trigonal BaSc2S3 (space group P-3m1, No. 164), (11-20)-oriented surface, 9.5 Å film by HSE -> density of states within about 0.2 eV of the Fermi level 0.354 states/eV per atom
hexagonal Ti4ZnGeC2 (space group P-6m2, No. 187), (11-20)-oriented surface, 7.6 Å film by LDA -> density of states within about 0.2 eV of the Fermi level 0.648 states/eV per atom
hexagonal RhAl6Ge2 (space group P-62m, No. 189), (10-10)-oriented surface, 5.8 Å film by HSE -> density of states within about 0.2 eV of the Fermi level 0.274 states/eV per atom
cubic TiAl12 (space group Im-3, No. 204), (001)-oriented surface, 7.6 Å film by HSE -> density of states within about 0.2 eV of the Fermi level 0.247 states/eV per atom
rhombohedral Y2Hf2Ir3 (space group R-3m, No. 166), (10-11)-oriented surface, 7.8 Å film by HSE -> density of states within about 0.2 eV of the Fermi level 0.609 states/eV per atom
Heusler YCu2In (space group Fm-3m, No. 225), (110)-oriented surface, 4.6 Å film by r2SCAN+SOC (remark: doubtful) -> density of states within about 0.2 eV of the Fermi level 0.475 states/eV per atom
tetragonal NaPdTl2F6 (space group I4/mmm, No. 139), (100)-oriented surface, 11.9 Å film by GGA-PBEsol -> density of states within about 0.2 eV of the Fermi level 0.502 states/eV per atom
rhombohedral NiSnBi (space group R-3m, No. 166) by LDA -> density of states within about 0.2 eV of the Fermi level 0.374 states/eV per atom
tetragonal BaCu2GaS4 (space group I-42m, No. 121), (100)-oriented surface, 12.7 Å film by HSE -> density of states within about 0.2 eV of the Fermi level 0.382 states/eV per atom
La2AgSn2, slab model of the (100) surface, about 8 Å thick (on the ordered crystal's own axes) by GGA-PBEsol -> density of states within about 0.2 eV of the Fermi level 0.793 states/eV per atom
α-Cr, (311)-oriented surface, 6.4 Å film by r²SCAN -> density of states within about 0.2 eV of the Fermi level 1.012 states/eV per atom
rhombohedral CoCu (space group R-3m, No. 166) by r2SCAN+rVV10 -> density of states within about 0.2 eV of the Fermi level 0.462 states/eV per atom, mean Fermi velocity 5.812 10⁵ m/s, spin polarisation near the Fermi level -42.44 %, largest spin moment on one atom 1.868 μB